DFT results

orthorhombic ScSn (space group Pnma, #62) | r²SCAN | mean atoms-in-molecules (AIM) charge on Sc 1.43 e | mean atoms-in-molecules (AIM) charge on Sn -1.43 e